AM05 predicts that the (110) surface of rock-salt ZrN in Fm-3m (8.0 Å film) has a density of states within about 0.2 eV of the Fermi level of 0.481 states/eV per atom.
PBEsol gives the (111) face of Au (gold) (16.5 Å thin film) a density of states within about 0.2 eV of the Fermi level of 0.301 states/eV per atom.
PBEsol gives a (10-10) film of VP (about 8 Å thick, with As for the outermost P) a density of states within about 0.2 eV of the Fermi level of 0.930 states/eV per atom, a spin polarisation near the Fermi level of -5.02 % and a largest spin moment on one atom of 0.437 μB.
WC predicts that TaW<sub>2</sub>Mo intermetallic in C2/c (remark: doubtful) has a density of states within about 0.2 eV of the Fermi level of 0.400 states/eV per atom.
PBEsol gives the (010) face of Zr<sub>2</sub>NbMoC<sub>4</sub> (zirconium niobium molybdenum carbide) in C2/m (8.0 Å thin film) a density of states within about 0.2 eV of the Fermi level of 0.388 states/eV per atom.
optB86b-vdW gives Hf1 S2 Ta1 Te2 in P2/m a density of states within about 0.2 eV of the Fermi level of 0.494 states/eV per atom.
r2SCAN predicts that the (110) face of TiNbCu<sub>2</sub> intermetallic in P4mm (4.4 Å thin film) has a density of states within about 0.2 eV of the Fermi level of 1.024 states/eV per atom.
vdW-DF gives the (001) face of Ni<sub>3</sub>Sn<sub>2</sub>Bi<sub>2</sub> intermetallic in C2/m (15.7 Å thin film) a density of states within about 0.2 eV of the Fermi level of 0.517 states/eV per atom.
PBEsol predicts that CoAl (cobalt monoaluminide) in R-3m has a density of states within about 0.2 eV of the Fermi level of 0.927 states/eV per atom, a mean Fermi velocity of 3.313 10⁵ m/s, a spin polarisation near the Fermi level of -35.71 % and a largest spin moment on one atom of 0.703 μB.
PBEsol gives PdNi in R-3m a density of states within about 0.2 eV of the Fermi level of 1.593 states/eV per atom, a mean Fermi velocity of 2.931 10⁵ m/s, a spin polarisation near the Fermi level of -77.27 % and a largest spin moment on one atom of 0.834 μB.
PBEsol gives the (110) surface of BaNi2As2 in C2/m (11.8 Å film) a density of states within about 0.2 eV of the Fermi level of 0.607 states/eV per atom.
PBE gives the (110) surface of NbMoCr2N2 in P4mm (6.4 Å film) (remark: doubtful) a density of states within about 0.2 eV of the Fermi level of 0.791 states/eV per atom.
r2SCAN gives NbSeTe in P-3m1 a density of states within about 0.2 eV of the Fermi level of 0.938 states/eV per atom.
PBE predicts that the (100) surface of TaMoN in P4/nmm (4.6 Å film) has a density of states within about 0.2 eV of the Fermi level of 0.696 states/eV per atom.
PBEsol gives the (11-20) face of MnFeNi intermetallic in P3m1 (3.7 Å thin film) (remark: doubtful) a density of states within about 0.2 eV of the Fermi level of 1.812 states/eV per atom.
WC gives WTiO<sub>4</sub> (tungsten titanium oxide) in I-4m2 a density of states within about 0.2 eV of the Fermi level of 0.298 states/eV per atom.
PBE predicts that the (100) surface of PbPd2As2 in P4/nmm (6.6 Å film) has a density of states within about 0.2 eV of the Fermi level of 0.483 states/eV per atom.
LDA gives the (100) face of HfTiN (hafnium titanium nitride) in Pmn2<sub>1</sub> (6.2 Å thin film) a density of states within about 0.2 eV of the Fermi level of 0.949 states/eV per atom.
LDA gives a (110)-oriented ordered Hf<sub>0.5</sub>Zr<sub>0.5</sub>C surface in P4/mmm (9.3 Å thin film) (remark: doubtful: the k-mesh, or the interpolation on it, may be too coarse) a density of states within about 0.2 eV of the Fermi level of 0.162 states/eV per atom.
PBEsol gives the (11-20) face of TaWN<sub>2</sub> (tantalum tungsten nitride) in P3m1 (6.1 Å thin film) (remark: doubtful: the cells may differ in a second way, such as a distortion that only some of them made, so their differences needn't come from the stated change) a density of states within about 0.2 eV of the Fermi level of 0.357 states/eV per atom.
r2SCAN gives the (111) face of AuIn<sub>2</sub> intermetallic in Fm-3m (3.8 Å thin film) (remark: doubtful) a density of states within about 0.2 eV of the Fermi level of 0.394 states/eV per atom.
PBE predicts that a (11-20)-oriented WC-type tantalum(IV) carbide surface (6.0 Å thin film) has a density of states within about 0.2 eV of the Fermi level of 0.469 states/eV per atom.
LDA predicts that BAlAsSb in P3m1 has a density of states within about 0.2 eV of the Fermi level of 0.255 states/eV per atom and a mean Fermi velocity of 5.289 10⁵ m/s.
PBE predicts that a (0001)-oriented hexagonal close-packed elemental magnesium surface (15.4 Å thin film) (remark: doubtful: the k-mesh, or the interpolation on it, may be too coarse) has a density of states within about 0.2 eV of the Fermi level of 0.460 states/eV per atom.